Task: estimate the RPBE ΔSCF on r²SCAN+rVV10 geometries result for a C atom (bonded to H and 2 C, and to Ni of the surface) of intact adsorbed RuCp2 on clean NiSi(010) (Pnma setting, b the shortest axis) (coverage 0.89 per nm²) (remark: its lab check passed, but had no case like this; the thin slab distorts; the surface is metastable, as it has a lower form; partly dissociated, with a bond stretched by over 18%).
Answer: C 1s binding energy (referenced to the Fermi level, calibrated to one measured line) 284.18 eV

Q: What does HSE06 on r²SCAN geometries give for an O atom (bonded to 3 In and 1 Zn; 2.17 Å from the defect) at an O vacancy holding two H (charge +2; as one H on metal and a hydroxyl; the missing O was bonded to 3 In; nearest metals In at 2.0 Å, In at 2.1 Å, In at 2.3 Å, Zn at 3.4 Å and In at 3.6 Å) in amorphous In-Zn oxide (In:Zn = 5:1) (remark: such values missed their lab check; a learned potential made the glass)?
A: The nuclear quadrupole coupling constant C_Q of ¹⁷O is 2.21 MHz.

Q: What does DFT-HSE06 give for C interstitial near the nitrided SiO₂/4H-SiC interface on the polar (0001) and (000-1) faces (1.8 Å into the amorphous SiO2 from interface 1, the Si face, (0001), of 4H-SiC against nitrided SiO2, bonded to 1 C + 1 H at charge +2, bonded to 1 C + 2 Si at charge -2) (remark: one site in one model; the defect moves or rebonds away from this site)?
A: The M_tot (spin) for charge state +1 is 1 μB, the shortest bond length of the C atom, to H, charge state +1 is 1.088 Å, the Q(C) from IAO analysis, charge state +1 is -0.41 e and the Hirshfeld spin on the main spin-bearing atom, C, q = +1 is 0.65 μB.

Task: estimate the G0W0@ωB97X-D3(BJ)//ωB97X-D3(BJ) result for gaseous HfCl2(OtBu) (name: (tert-butoxo)dichlorohafnium) (remark: not checked against measurements).
Answer: binding energy of the occupied level numbered 7 from the HOMO, degenerate sets counted once 13.2 eV, binding energy of the occupied level numbered 8 from the HOMO, degenerate sets counted once 13.6 eV, binding energy of the occupied level numbered 9 from the HOMO, degenerate sets counted once 13.9 eV, binding energy of the occupied level numbered 10 from the HOMO, degenerate sets counted once 14.5 eV, binding energy of the occupied level numbered 11 from the HOMO, degenerate sets counted once 15.9 eV and binding energy of the occupied level numbered 12 from the HOMO, degenerate sets counted once 16.5 eV

Q: What does PBEsol on HSE06 geometries give for a substitutional gold impurity at the zirconium site (Au_Zr) in monoclinic O₂Zr (charge -2, spin 1/2, about C1 symmetry, nucleus: O with 2 Zr at 2.00 to 2.09 Å and 1 Au at 2.08 Å, 2.08 Å from the atom with the most spin)?
A: The isotropic ¹⁷O hyperfine constant A_iso is -60.2 MHz, the anisotropic ¹⁷O hyperfine coupling constant b (A∥ = a + 2b) is -17.3 MHz, the ¹⁷O NQCC is -3.87 MHz and the ∫(ρ↑ − ρ↓) dV over the atom's Voronoi cell is 0.114 electrons.

Task: estimate the DFT-HSE06 result for an antimony–boron defect pair (Sb_Ge–B_Ge) in diamond-cubic Ge (at the measured lattice, charge 0, C3v symmetry, local vibrational mode: the highest of 2, 2-fold degenerate).
Answer: harmonic frequency calculated in the 64-atom host supercell with one k-point 578 cm^-1

Task: estimate the r²SCAN+rVV10 result for the reaction Al(NH3)* + 3 F* → Al vacancy + AlF3(NH3)(g) at a top Al atom (originally bonded to 5 F) on AlF₃ in amorphous form (1.39 nm² cell) (remark: not checked against measurements; a state may be metastable; one site of one small amorphous model).
Answer: etch product desorption energy 3.85 eV

Q: What does DFT-r2SCAN give for a bismuth-for-iridium substitution in IrAl [#221]?
A: The partial charge on bismuth from Bader analysis is -0.39 e, the atomic magnetic moment of bismuth is 0 μB, the defect relaxation volume is 16.1 Å3, the d_min(Bi-Al) is 2.74 Å and the d_min(Bi-Ir) is 3.02 Å.

Task: estimate the DD-r²SCAN result for a substitutional ruthenium impurity at the indium site (Ru_In) in zinc-blende InP (in its lowest form at each charge).
Answer: ε(0/1+) − E_v 0.91 eV, dε(+1/0)/dP, referenced to the VBM -8 meV/GPa and pressure coefficient of E_C − ε(+1/0) 95 meV/GPa

Q: What does r²SCAN on HSE06 geometries give for Ge on Al's site next to Zn on Al's site in wurtzite AlN [P63mc] (charge +1, spin 1/2, about C1 symmetry, nucleus: Ge with 4 N at 1.83 to 1.88 Å, part of the defect, 3.76 Å from the atom with the most spin)?
A: The germanium-73 quadrupole coupling constant (QCC) is 13.0 MHz and the ∫(ρ↑ − ρ↓) dV over the atom's Voronoi cell is -0.001 electrons.

Q: What does RPBE give for Ag self-diffusion in bulk fcc Ag (remark: the same calculation in r2SCAN missed its lab check)?
A: The VFE of Ag is 0.66 eV and the Ag self-interstitial formation energy is 2.56 eV.

Q: What does rev-vdW-DF2 give for an adlayer of RhCp on Rh(100) (1.82 nm² cell) (remark: lies above a mixture of thinner and denser layers in rev-vdW-DF2)?
A: The φ (coverage 2.2 nm⁻²) is 3.92 eV and the layer-averaged Bader charge of the adsorbates at a surface density of 2.2 nm⁻² is 0.05 e.

Q: What does rev-vdW-DF2 give for an adlayer of atomic N on Si/Ti-terminated Ti5Si3(0001) (1.44 nm² cell) (remark: not checked against measurements; the surface itself rearranges)?
A: The adsorbate formation energy averaged over the layer, 8.3 nm⁻², with the chemical potential set by N₂(g) is -2.13 eV and the adsorbate formation energy averaged over the layer, 18.8 nm⁻², with the chemical potential set by N₂(g) is -1.48 eV.

Q: What does harmonic transition-state theory on rev-vdW-DF2 give for the reaction WHCp2* → WH(Cp)* + (Cp)* on W(110) (remark: this method missed its lab check on barriers; an adsorbate's ring lies on the surface, and has nearly left its metal)?
A: The log10 of the forward rate coefficient in s⁻¹ at 200 °C is 10.3, the log10 of the forward rate coefficient in s⁻¹ at 300 °C is 10.7 and the log10 of the forward rate coefficient in s⁻¹ at 400 °C is 11.0.

Task: estimate the DD-PBE0 result for V_O in a-Ga-Zn-O (Ga:Zn = 1:5) (150-atom sample no. 6, Fermi level at the conduction band minimum, against ½O2) (remark: a learned potential made the glass; not checked against measurements).
Answer: E_f at the most stable site (q = +2) 3.20 eV

Q: What does r²SCAN+rVV10 give for the reaction Cl* + H* → HCl(g) (recombinative desorption) at two neighbouring rebonded atoms at a step's foot (Si-Cl and Ge-H) on otherwise H-terminated Si(001)-(2×1) with rebonded SB steps (4.73 nm² cell) (remark: not checked against measurements)?
A: The ΔE_rxn (separated products) is 2.86 eV.